Computed values

DFT-PBEsol predicts that the band of the O-H stretch of OH bonded to Si (one mode per cell) at the reacting site after the step O-H* + Hf(OMe)4 → O-Hf(OMe)3* + MeOH on hydroxylated α-cristobalite SiO2(101) (single silanols, 4.9 OH/nm²) (1.6 nm² per periodic cell) (remark: not checked against measurements; the product may have lower forms) has an infrared intensity (per cell, field normal to the surface) of 6.8 km/mol.